DFT results

Crystal	Space group	Functional	Remark	Result
SnGaLa₄Ge₄	P4/m, #83	r²SCAN	doubtful	N(E) within ~0.2 eV of E_F 0.442 states/eV per atom
SnCoNi₂	F4̄3m, #216	rev-vdW-DF2	-	N(E) within ~0.2 eV of E_F 1.502 states/eV per atom; average Fermi velocity 1.850 10⁵ m/s; DOS spin polarization near E_F -49.42 %; largest single-site spin moment (m_max) 0.655 μ_B